Computed values

| crystal | space group | system | functional | remark | result |
|---|---|---|---|---|---|
| half-Heusler YNiSb | - | +0.8% biaxial strain in the (001) plane | DFT (r2SCAN) | - | hole mass (harmonic mean over directions) 0.229 m_e; energy relative to the unstrained cell 1.807 meV/atom; mean in-plane stress, positive in tension 1.780 GPa |
| K3AgH4 (potassium silver hydride) | #44 | - | hybrid DFT (HSE06) | doubtful | hole mass (harmonic mean over directions) 1.433 m_e |
| Ba3Sr2PbO6 (barium strontium lead oxide) | #5 | - | rMS-RPBEl | doubtful | hole mass (harmonic mean over directions) 1.094 m_e |
| Y2O2Te | #139 | - | rSCAN | - | hole mass (harmonic mean over directions) 0.431 m_e |
| MgCdGe2O4 | Pmm2 | - | r2SCAN+rVV10 | - | hole mass (harmonic mean over directions) 1.002 m_e; median energy of the optical transitions 3.501 eV |
| Cd3MgSSe3 | #156 | - | WC | - | hole mass (harmonic mean over directions) 0.262 m_e |
| CdMgSeTe | Pmn21 | on the lattice of HgMgSeTe | SCAN | - | hole mass (harmonic mean over directions) 0.485 m_e |
| Mg2LaTaO6 (magnesium lanthanum tantalum oxide) | #148 | - | DFT-PBEsol | doubtful | hole mass (harmonic mean over directions) 1.675 m_e |
| MgCd2Zn3S6 (magnesium cadmium zinc sulfide) | #156 | +1% biaxial strain in the (11-20) plane | DFT (r2SCAN) | - | hole mass (harmonic mean over directions) 0.625 m_e; energy relative to the unstrained cell 1.472 meV/atom; mean in-plane stress, positive in tension 1.193 GPa |
| C4H10S | #1 | - | HSE06+D3(BJ) | doubtful | hole mass (harmonic mean over directions) 4.493 m_e |
| MgZnO2 | I-42d | -0.75% biaxial strain in the (001) plane | r2SCAN-L | doubtful | hole mass (harmonic mean over directions) 0.992 m_e |
| LiAuH2S2 | Pm | - | DFT-PBEsol | - | hole mass (harmonic mean over directions) 0.323 m_e |
| ZrSnPtS6 (zirconium tin platinum sulfide) | #156 | +0.5% biaxial strain in the (0001) plane | revTPSS | - | hole mass (harmonic mean over directions) 2.460 m_e |
| C10H4O2S4 | #2 | - | rVV10 | doubtful | hole mass (harmonic mean over directions) 3.042 m_e |
| C4H5N3O2 | #1 | - | r2SCAN+rVV10 | - | hole mass (harmonic mean over directions) 1.457 m_e |
| HfCl4 (hafnium chloride) | #13 | -2% biaxial strain in the (001) plane | SCAN | doubtful | hole mass (harmonic mean over directions) 1.662 m_e |
| scheelite-type LaAsO4 | - | - | DFT (r2SCAN) | doubtful | hole mass (harmonic mean over directions) 2.575 m_e |
| AlSiO3 | #162 | +1% uniaxial strain along [1-100] | DFT-PBEsol | - | hole mass (harmonic mean over directions) 0.814 m_e; energy relative to the unstrained cell 1.019 meV/atom; uniaxial stress, positive in tension 3.002 GPa |
| C2H10N2S5 | #18 | - | vdW-DF2 | - | hole mass (harmonic mean over directions) 3.468 m_e |
| C5RuSe5 | #15 | - | rVV10 | - | hole mass (harmonic mean over directions) 1.042 m_e |
| Li2BeSnSe4 | I-4 | at 0.5 GPa | DFT-PBEsol | - | hole mass (harmonic mean over directions) 0.500 m_e |
| C4Br4S3 | #2 | - | r2SCAN+D3(BJ) | doubtful | hole mass (harmonic mean over directions) 2.896 m_e |
| MgCd2Zn2O5 (magnesium cadmium zinc oxide) | #1 | - | GAM | - | hole mass (harmonic mean over directions) 0.637 m_e |
| SrCaSe4 (strontium calcium selenide) | #125 | - | revTPSS | - | hole mass (harmonic mean over directions) 0.426 m_e; median energy of the optical transitions 4.613 eV |
| Kr | #225 | - | PBEsol+D3 | doubtful | hole mass (harmonic mean over directions) 1.772 m_e |
| AgZnNbO4 (silver zinc niobium oxide) | #5 | C2 order | AM05 | doubtful | hole mass (harmonic mean over directions) 3.410 m_e |
| InGaP2 (indium gallium phosphide) | #156 | +1.5% biaxial strain in the (0001) plane, other dimensions held | vdW-DF-cx | - | hole mass (harmonic mean over directions) 0.156 m_e |
| C9H7N3OSe | #2 | - | r2SCAN+D3(BJ) | doubtful | hole mass (harmonic mean over directions) 4.567 m_e |
| WMoS2Te2 | #160 | - | r2SCAN+D3(BJ) | doubtful: the gap is so narrow that the bands may be inverted | hole mass (harmonic mean over directions) 0.686 m_e |
| BiAgSeTe | R-3m | - | DFT-PBEsol | - | hole mass (harmonic mean over directions) 0.433 m_e |
| MnS6F2 | #12 | - | OFR2 | doubtful | hole mass (harmonic mean over directions) 3.088 m_e |
| Ag3AlGa2S6 (silver aluminum gallium sulfide) | #159 | - | DFT (r2SCAN) | - | hole mass (harmonic mean over directions) 0.610 m_e; median energy of the optical transitions 5.279 eV; energy relative to the P31m order with 67% unlike pairs -0.051 meV/atom |